DFT results

1. UOS [P4/nmm], Br substituting for S, 1 in 8: PBEsol+U+SOC total spin magnetic moment of the cell 12.51 μB, maximum spin magnetic moment on a single atom 1.647 μB, maximum absolute m_orb over all atomic sites 3.576 μB
2. Al1 As2 In2 P1 [#156], Ge_As (site 3 of 4), 1 out of 16: MS-B86bl (remark: doubtful: the moment doesn't fit the electron count, so bands are partly filled on this k-mesh) total spin magnetic moment of the cell 0.557 μB, maximum spin magnetic moment on a single atom 0.113 μB
3. wolframite-type NiMoO4, Ga_Ni, 1 out of 4: r2SCAN (remark: not the ground state) total spin magnetic moment of the cell 5 μB, maximum spin magnetic moment on a single atom 1.597 μB
4. moganite (SiO2) [C2/c], Li substituting for Si (site 2 of 2), 1 in 18: LDA total spin magnetic moment of the cell 3 μB, maximum spin magnetic moment on a single atom 0.660 μB
5. Cu1 K1 S1 [#194], neutral V_Cu, 24-atom host supercell: PBEsol (remark: doubtful) total spin magnetic moment of the cell 0.250 μB, maximum spin magnetic moment on a single atom 0.038 μB
6. Be1 Ge1 Hg1 Se4 [#82], neutral V_Hg, 35-atom host supercell: r2SCAN total spin magnetic moment of the cell 1.999 μB, maximum spin magnetic moment on a single atom 0.207 μB
7. O8 Si1 Ti3 [#10], neutral V_O (site 2 of 4), 48-atom host supercell: r2SCAN (remark: doubtful) total spin magnetic moment of the cell 2 μB, maximum spin magnetic moment on a single atom 0.296 μB
8. SrSiO3 [Pm-3m], Ir substituting for Si, 12.5% Ir: r2SCAN total spin magnetic moment of the cell 1 μB, maximum spin magnetic moment on a single atom 0.431 μB
9. NiTa2O6 [P42/mnm], Mo substituting for Ni, 1 in 4: r2SCAN total spin magnetic moment of the cell 8 μB, maximum spin magnetic moment on a single atom 1.848 μB
10. Li2CdGeS4 [Pmn21], neutral Cd vacancy, 32-atom cell: PBEsol total spin magnetic moment of the cell 2 μB, maximum spin magnetic moment on a single atom 0.481 μB
11. Al1 Sc1 Zr2 [#123], Mn_Zr, 1 out of 16: r2SCAN (remark: doubtful) total spin magnetic moment of the cell 2.342 μB
12. Al3 As4 Ga1 [#156], neutral V_As (site 4 of 8), 64-atom host supercell: B3PW91 (remark: doubtful) total spin magnetic moment of the cell 0.500 μB, maximum spin magnetic moment on a single atom 0.046 μB
13. Cl2 Mn2 S1 [#12], neutral V_Cl, 30-atom host supercell: rVV10 (remark: doubtful) total spin magnetic moment of the cell 0.260 μB, maximum spin magnetic moment on a single atom 4.292 μB
14. As1 Cd6 S2 Se5 Zn2 [#6], small pair separation: GAM (remark: doubtful) total spin magnetic moment of the cell 0.222 μB, maximum spin magnetic moment on a single atom 0.040 μB
15. K2 Li2 S1 Se1 [#99], neutral V_Li, 24-atom host supercell: AM05 total spin magnetic moment of the cell 0.980 μB, maximum spin magnetic moment on a single atom 0.242 μB
16. Ga2 Ni1 O4 [#74], N_O (next to 3 Ga and 1 Ni), 1 out of 16: WC (remark: not the ground state) total spin magnetic moment of the cell 7 μB, maximum spin magnetic moment on a single atom 1.555 μB
17. orthorhombic AgCNS, W_Ag, 1 out of 8: optB88-vdW (remark: doubtful) total spin magnetic moment of the cell 0.999 μB, maximum spin magnetic moment on a single atom 0.421 μB
18. Cd4 S1 Se3 [#38], neutral V_Cd (next to 4 Se), 32-atom host supercell: LDA (remark: doubtful: the moment doesn't fit the electron count, so bands are partly filled on this k-mesh) total spin magnetic moment of the cell 0.557 μB, maximum spin magnetic moment on a single atom 0.111 μB
19. Pu2O2S [P-3m1], neutral Pu vacancy, 30-atom cell: PBEsol+SOC (remark: doubtful: the moment doesn't fit the electron count, so bands are partly filled on this k-mesh) total spin magnetic moment of the cell 47.86 μB, maximum spin magnetic moment on a single atom 4.480 μB, maximum absolute m_orb over all atomic sites 2.200 μB
20. Nb1 Te2, Fe_Nb in a sheet, 1 out of 12: r2SCAN (remark: doubtful: the moment doesn't fit the electron count, so bands are partly filled on this k-mesh) total spin magnetic moment of the cell 8.817 μB, maximum spin magnetic moment on a single atom 2.429 μB
21. Al5 Ga2 In1 N8 [#25], neutral V_Al (site 3 of 4), 32-atom host supercell: TM (remark: doubtful: the moment doesn't fit the electron count, so bands are partly filled on this k-mesh) total spin magnetic moment of the cell 0.856 μB, maximum spin magnetic moment on a single atom 0.097 μB
22. c-Zr3N4 [I-43d], Gd substituting for Zr, 1 in 12: r2SCAN (remark: doubtful) total spin magnetic moment of the cell 6.889 μB, maximum spin magnetic moment on a single atom 6.736 μB
23. bridgmanite (MgSiO3) [#62], As_Mg, 1 out of 8: PBEsol total spin magnetic moment of the cell 1 μB, maximum spin magnetic moment on a single atom 0.285 μB
24. H3 N1 O6 Sr2 [#189], Si_N, doped with 16.7% silicon: PBEsol total spin magnetic moment of the cell 0.998 μB, maximum spin magnetic moment on a single atom 0.032 μB
25. Cu1 S4 Sr1 Ta1 [#11], Pd_Cu, 1 out of 4: r2SCAN total spin magnetic moment of the cell 1 μB, maximum spin magnetic moment on a single atom 0.482 μB
26. Mg3 S2 Se5 Zn4 [#160], Sb_S (next to 4 Zn), 1 out of 6: r²SCAN+rVV10 total spin magnetic moment of the cell 1 μB, maximum spin magnetic moment on a single atom 0.268 μB
27. Ba1 Cs2 S4 Th1 [#10], As_S (next to 1 Th), doped with 25% arsenic: LAK (remark: doubtful) total spin magnetic moment of the cell 1 μB, maximum spin magnetic moment on a single atom 0.357 μB
28. Co5 V3 [#65], neutral Co_V (next to 8 Co and 4 V), 32-atom host supercell: PBEsol (remark: doubtful) total spin magnetic moment of the cell 0.453 μB
29. BaHfP2O8 [C2/m], As substituting for O (site 3 of 3), 1 in 32: PBEsol total spin magnetic moment of the cell 1 μB, maximum spin magnetic moment on a single atom 0.342 μB
30. delafossite LaCuO2, Er_La, 1 out of 13: HSE06 total spin magnetic moment of the cell 3 μB, maximum spin magnetic moment on a single atom 2.961 μB
31. CuAl2-type FeGe2, Cr_Ge, 1 out of 16: r2SCAN (remark: doubtful) total spin magnetic moment of the cell 16.89 μB
32. Cd2 Mg2 S5 Zn1 [#8], Cu_Zn, 1 out of 5: r²SCAN+D4 total spin magnetic moment of the cell 1 μB, maximum spin magnetic moment on a single atom 0.457 μB